Computed values

reaction C<sub>3</sub>H<sub>8</sub>(g) + e⁻ → C<sub>2</sub>H<sub>5</sub>⁺(g) + CH<sub>3</sub>⁻(g) + e⁻, parent molecule: propane / CCSD(T)//ωB97X-D3(BJ) (remark: not checked against measurements) / 0 K thermochemical limit for the reaction: 11.78 eV
reaction SbOF<sub>3</sub>(g) + e⁻ → SbF<sub>3</sub>⁺(g) + O(g) + 2e⁻ / PBE0-D3(BJ)//ωB97X-D3(BJ) (remark: not checked against measurements) / 0 K thermochemical limit for the reaction: 13.69 eV
gas-phase dissociative ionization e⁻ + Nb(NMe2)5 → Nb(NMe2)4⁺ + NMe2 + 2 e⁻ / PBE0-D3(BJ)//ωB97X-D3(BJ) (remark: not checked against measurements) / 0 K thermochemical limit for the reaction: 6.84 eV
the gas-phase ion-pair formation e⁻ + ReO3(OMe) → ReO3⁻ + OCH3⁺ (rearranged) + e⁻ / CCSD(T)//ωB97X-D3(BJ) (remark: not checked against measurements; some of this molecule's thresholds have a large triples correction) / 0 K thermochemical limit for the reaction: 7.84 eV